Calculated properties

Calculations on BaAl₂Si₂ (space group I4/mmm, tetragonal) (r2SCAN lattice parameters and atomic positions) with LAK yield an a-axis ρ₀λ figure of merit in the constant-mean-free-path approximation of 42.8 ×10⁻¹⁶ Ω m², a ρ₀λ product along c (constant mean free path approximation) of 50.0 ×10⁻¹⁶ Ω m² and a resistivity × mean free path (constant MFP, based on direction-averaged conductivity) of 45.0 ×10⁻¹⁶ Ω m².

With PBEsol, we obtain for the band of the antisymmetric C-H stretch of CH3 bonded to Si (6 modes per cell) at the reacting site after the step O-H* + SiMe3(OEt) → O-SiMe3* + EtOH on amorphous SiO₂ with a surface OH density of 4.1 nm⁻² (cell area 1.5 nm²) (remark: not checked against measurements; one small patch, and a learned potential made the glass; the product may have lower forms) an IR intensity per cell with the field normal to the surface of 3.7 km/mol.